When the dissociation of SiHN(C(CH3)(NCH3))(CH3)* into SiN(C(CH3)(NCH3))(CH3)* and H* on Ru(10-11) is calculated with harmonic transition-state theory on RPBE//rev-vdW-DF2 (remark: no saddle, as the path falls straight to the products), the log10 of the rate constant of the forward reaction in s⁻¹ at 200 °C is 8.2, the log10 of the rate constant of the forward reaction in s⁻¹ at 300 °C is 9.0, the log10 of the rate constant of the forward reaction in s⁻¹ at 400 °C is 9.7 and the log10 of the reverse rate coefficient in s⁻¹ per surface site at 300 °C, for unit coverages of the reacting species is 4.8.

When the reaction CHC(O)O* + O* → CC(O)O* + OH* on the Mo(321) surface is calculated with harmonic transition-state theory on r2SCAN+rVV10//rev-vdW-DF2 (remark: the same calculation in rev-vdW-DF2 missed its lab check on barriers), the log10(kf/s⁻¹) at 200 °C, per site at unit coverages is 1.3, the log10(kf/s⁻¹) at 300 °C, per site at unit coverages is 3.4, the log10(kf/s⁻¹) at 400 °C, per site at unit coverages is 4.8 and the log10 of the reverse rate coefficient in s⁻¹ per surface site at 300 °C, for unit coverages of the reacting species is 5.1.

When the reaction AlH2(hfac)* → AlH2* + hfac* on Rh(111) (hfac: hexafluoroacetylacetonate) is calculated with harmonic transition-state theory on r2SCAN+rVV10//rev-vdW-DF2 (remark: the same calculation in rev-vdW-DF2 missed its lab check on barriers; only an estimate, as no saddle converged; the slab's lower magnetic state isn't used), the log10 of the rate constant of the forward reaction in s⁻¹ at 200 °C is -0.4, the log10 of the rate constant of the forward reaction in s⁻¹ at 300 °C is 2.0, the log10 of the rate constant of the forward reaction in s⁻¹ at 400 °C is 3.6 and the log10 of the reactive sticking coefficient at 300 °C is 0.0.